La4O4(Se2)(SeO3) (space group P-1, no. 2) by r²SCAN → net moment 0.00 μB per atom
LiBaP (space group P63/mmc, no. 194) by r2SCAN+rVV10 → net moment 0.00 μB per atom
ScMg4Ag3In2 (space group P4/mmm) by r²SCAN (remark: the magnetic order is undecided) → net moment 0.00 μB per atom
BeZrO3 (space group R-3c, no. 167) by r²SCAN → net moment 0.00 μB per atom
Mg3N2 (space group I4/mmm, no. 139) by r²SCAN → net moment 0.00 μB per atom
MgIn2Se3 (space group P3m1, no. 156) by r²SCAN → net moment 0.00 μB per atom
KBa2InTe3 (space group R3m) by r2SCAN+rVV10 → net moment 0.00 μB per atom
Cs2RbTa3O6(BO3)2 (space group Cm) by PBE0 → net moment 0.00 μB per atom
YThH4 (space group P4/mmm, no. 123) by r²SCAN → net moment 0.00 μB per atom
Sc4Ru3Al (space group Im-3m) by r²SCAN → net moment 0.00 μB per atom
HfGeTe4 (space group Cmc21) by rev-vdW-DF2 → net moment 0.00 μB per atom
MnAlSi (space group Fdd2) by r2SCAN+rVV10 → net moment 0.00 μB per atom
beta1-Cu3Al (space group Fm-3m, no. 225) by r²SCAN → net moment 0.00 μB per atom
ZnGeO3 (space group P1) by r²SCAN → net moment 0.00 μB per atom
WSCl2 (space group C2/m, no. 12) by r2SCAN+U+rVV10 → net moment 0.00 μB per atom
CaGd2ThAs4 (space group I4/mmm, no. 139) by r²SCAN → net moment 0.00 μB per atom
Be2Ga4Sn2SiO14 (space group P1, no. 1) by HSE06 → net moment 0.00 μB per atom
anatase TiO2 by r2SCAN+U → net moment 0.00 μB per atom
KGeSb (space group P63mc, no. 186) by r2SCAN+rVV10 → net moment 0.00 μB per atom
Cd2In3 (space group I-43d, no. 220) by r²SCAN → net moment 0.00 μB per atom
In4Te5 (space group P-3m1, no. 164) by r2SCAN+rVV10 → net moment 0.00 μB per atom
Mg2TiB6 (space group P6/mmm) by r²SCAN → net moment 0.00 μB per atom
MgZnO2 (space group Pnma) by r2SCAN+rVV10 → net moment 0.00 μB per atom
Cs2CuVO4 (space group C2/m) by r2SCAN+U → net moment 0.00 μB per atom
K2LiVSi2 (space group P-4m2, no. 115) by LAK (remark: the magnetic order is undecided) → net moment 0.00 μB per atom
PtGa2V2Te7 (space group P3m1, no. 156) by r2SCAN+D4 (remark: the magnetic order is undecided) → net moment 0.36 μB per atom
CsRbCdSiSe4 (space group Pca21, no. 29) by r2SCAN+rVV10 → net moment 0.00 μB per atom
Ba2YSb3Te8 (space group P21/m, no. 11) by r2SCAN+rVV10 → net moment 0.00 μB per atom
BaSb2B2O7 (space group R32) by r2SCAN+rVV10 → net moment 0.00 μB per atom
BaCd4Se2S3 (space group P-4m2, no. 115) by r2SCAN+rVV10 → net moment 0.00 μB per atom
PdCd (space group P63/mmc, no. 194) by r²SCAN → net moment 0.00 μB per atom
MgGa(CN2)2(OH) (space group P1) by r2SCANh → net moment 0.00 μB per atom